Computed values

Crystal	Space group	System	Theory	Remark	Result
Ru(0001), with a quarter layer of O in hcp hollows (2×2)	-	C atom (in C5H5; bonded to H and 2 C, and to Ru of the surface; C-C 1.43 to 1.47 Å, C-surface Ru 2.24 Å; one of 3 alike) of the adsorbed product of the step RuCp2 → Ru(C5H5)* + C5H5*, coverage 0.99 per nm²	RPBE ΔSCF on r²SCAN+rVV10 geometries	not checked against measurements; the product may have lower forms	C 1s core-level shift relative to C bonded to H, 2 C and Ru in gas-phase RuCp2 (adsorbate-free surface's work function added) -0.99 eV
wurtzite AlN doped with 16.7% Gd on the cation sites	-	(0001) film, equibiaxial strain -2%, one SQS realization, cell contents Al40Gd8N48	r2SCAN meta-GGA	not checked against measurements	static relative permittivity ε_r normal to c at constant strain 9.23; κ_33 (static, fixed strain) 11.01
(OH + H)/Si(100)-(2×1) with one pair on every dimer and all pairs oriented alike along the row	-	band of the antisymmetric deformation of CH3 bonded to C (mixed with the scissor of CH2 bonded to C and N; antisymmetric deformation of CH3 bonded to N; 7 modes per cell) at the reacting site after the step O-H* + Hf(NEtMe)4 → O-Hf(NEtMe)3* + HNEtMe, 1.2 nm² per periodic cell	r²SCAN+rVV10	the product may have lower forms	harmonic freq. (intensity-weighted avg.) 1473 cm⁻¹; ν̃_harm with H replaced by ²H 1059 cm⁻¹
WSi2	-	step running along the [1-10] direction on the (110) facet, C11b structure, unreconstructed, one layer high, from the vicinal (2 2 -1) surface with terraces 15.6 Å wide, third lowest-energy edge termination in PBEsol at midway chemical potentials, whose least coordinated atom is W with 5 neighbours, with 1 fewer Si atom per period than the crystal and its terraces would have, for the W atom with 5 neighbours within 3.13 Å	DFT (PBEsol)	-	z − z_bulk (z along the outward normal of the vicinal surface) -0.16 Å; mean signed deviation of bond lengths from their bulk values -4.1 %; mean energy of the filled d states (E_F set to zero) -2.08 eV
zinc-blende AlAs	F-43m	C_Al defect, charge 0, 1 unpaired e⁻, defect conc. 1E20/cm³	HSE06 (partly with r²SCAN force constants) + T-matrix and Boltzmann transport	the same calculation in r2SCAN missed its lab check; leaves out scattering by the defect's spin or reorientation; the change in the bonds probably reaches beyond the atoms calculated; from a small supercell, whose images affect the defect strongly	phonon thermal conductivity at 300 K with mean free paths limited to 20 nm by boundary scattering 7.74 W m⁻¹ K⁻¹; phonon thermal conductivity at 300 K with mean free paths limited to 100 nm by boundary scattering 18.2 W m⁻¹ K⁻¹; phonon thermal conductivity at 300 K with mean free paths limited to 1000 nm by boundary scattering 36.8 W m⁻¹ K⁻¹
a-InGaZnO4 (cooling rate 270 K/ps)	-	In atom (neighbours O at 2.00, 2.10, 2.12, 2.18 and 2.22 Å; nearest metal Ga at 3.06 Å; 2.76 Å from the defect) at interstitial H (charge +1; as a hydroxyl; nearest metals Zn at 2.5 Å, In at 2.8 Å, In at 2.8 Å, Ga at 3.0 Å and In at 3.1 Å)	HSE06 on r²SCAN geometries	such values missed their lab check, which had only other elements; a learned potential made the glass	¹¹⁵In quadrupolar coupling constant C_Q -207 MHz; η (EFG) 0.81
gaseous SeH(NMe2)	-	name: (dimethylamido)hydridoselenium	ωB97M-V without VV10//ωB97X-D3(BJ)	-	net dipole moment 1.37 D
monoclinic HfO2	P21/c	Ru on Hf's site, net spin 0 μB at charge -2 and 1 μB at charge -3	DD-r²SCAN	a lower electronic state was found; one charge is never the lowest (negative U); from an extrapolated curve; such values missed their lab check	lattice relaxation energy in charge state -3, starting from the relaxed structure of charge state -2 2.01 eV
Pca2₁ HfO2 with 6.25% Sc on cation sites, compensated by vacancies on 1.56% of O sites	-	(001) film, equibiaxial strain -1%, one SQS realization, cell contents Hf30Sc2O63	DFT (PBEsol)	not checked against measurements	mean static dielectric constant at fixed strain 21.3; clamped out-of-plane dielectric constant of the film (static) 22.2; average high-frequency dielectric constant ε_∞ 5.10; static dielectric constant along the long a axis at fixed strain 19.0; constant-strain static dielectric constant, b-axis component 22.7; polar-axis (c) static dielectric constant, strain-clamped 22.2
gaseous tris(acetylacetonato)cobalt (Co(acac)3)	-	C atom (bonded to O and 2 C; one of 6 alike), free molecule	r²SCAN+rVV10	-	carbon–oxygen bond length 1.27 Å; minimum C–C bond length 1.40 Å; longest C–C bond length 1.50 Å
gaseous CoCl(OH)	-	name: chloro(hydroxo)cobalt	ωB97M-V//ωB97X-D3(BJ)	not checked against measurements	vertical IP 10.35 eV; adiabatic ionization energy 10.17 eV; EA_v 1.65 eV; adiabatic electron affinity E_ea 1.87 eV; anion vertical electron detachment energy (VEDE) 2.08 eV
amorphous indium-gallium oxide (3:1 In:Ga)	-	O atom (neighbours In at 2.12 Å (which has 5 O), In at 2.13 Å (5 O), In at 2.21 Å (5 O), In at 2.44 Å (6 O); 1.59 Å from the defect) at an O vacancy (charge +2; the missing O was bonded to 3 In; nearest metals In at 2.3 Å, In at 2.4 Å, In at 2.5 Å, In at 2.8 Å and Ga at 3.7 Å), smeared by 1 eV, energy axis anchored to the peak position measured for ZnO	r²SCAN with a full core hole	not checked against measurements; a learned potential made the glass	peak absorption cross section at the oxygen K edge (1st peak out of 5) 1.24 Mb; σ_abs at O K-edge peak 2 of 5 0.63 Mb; O K-edge NEXAFS cross section at the 3rd of 5 maxima 0.52 Mb; photoabsorption cross-section σ at O K-edge peak 4 of 5 0.41 Mb; photoabsorption cross-section σ at O K-edge peak 5 of 5 0.39 Mb